First-principles data

* tetragonal CoNiCu (space group P4mm, no. 99): r2SCAN energy of formation 0.08 eV/atom
* SrSn2As2 (space group R-3m): r²SCAN+SOC (remark: doubtful: it includes the strain energy of another functional's geometry) energy of formation -0.64 eV/atom
* cubic ordered Ba0.5Ca0.5Y2O4 (space group F-43m, no. 216): WC energy of formation -3.51 eV/atom
* La2Pd6Sn (space group P-3m1): mBEEF (remark: doubtful: it includes the strain energy of another functional's geometry) energy of formation -0.86 eV/atom
* tetragonal PtCd4 (space group I4/m, no. 87): r2SCAN energy of formation -0.19 eV/atom
* In5AsSb4 (space group R-3m): PET-OMAD-S (machine-learned potential) energy of formation 0.00 eV/atom
* rhombohedral AuCuF6 (space group R-3, no. 148): LAK (remark: doubtful: it includes the strain energy of another functional's geometry) energy of formation -1.47 eV/atom
* tetragonal CaCu2As2 (space group P4/nmm, no. 129): r²SCAN-L (remark: doubtful: it includes the strain energy of another functional's geometry) energy of formation -0.52 eV/atom
* monoclinic SrCaSCl2 (space group P2/m, no. 10): LDA energy of formation -2.50 eV/atom
* monoclinic LaAlTaNbO8 (space group P2, no. 3): LDA (remark: doubtful: it includes the strain energy of another functional's geometry) energy of formation -3.28 eV/atom
* YAlNb2O8 (space group C2): MS2 (remark: doubtful: it includes the strain energy of another functional's geometry) energy of formation -3.10 eV/atom
* orthorhombic CoIr2Cu3Al3 (space group Fmm2, no. 42): MS1 (remark: doubtful: it includes the strain energy of another functional's geometry) energy of formation -0.39 eV/atom